According to r²SCAN+rVV10, Sb2SiS5 in P1 has a density of 3.55 g cm⁻³, an energy above the convex hull of competing phases of 23 meV/atom and a cohesion energy of 3.68 eV atom⁻¹.
At the DFT (r2SCAN) level, titanium manganese aluminum silicide (Ti2Mn4AlSi) in P4/mmm shows a density of 5.75 g cm⁻³, an energy above the convex hull of competing phases of 61 meV/atom, a cohesion energy of 4.16 eV atom⁻¹ and a density of states at the Fermi energy of 0.66 per eV per atom.
According to r²SCAN+U, zinc tungsten oxide (ZnWO3) in C2/m (remark: the magnetic order is undecided) has a maximum local magnetic moment of 0.58 Bohr magnetons and a magnetisation μ0M of 0.00 T.
According to DFT (r2SCAN), RuNb2O6 in P21212 has a density of 6.39 g cm⁻³, an energy above the convex hull of competing phases of 30 meV/atom and a cohesion energy of 6.44 eV atom⁻¹.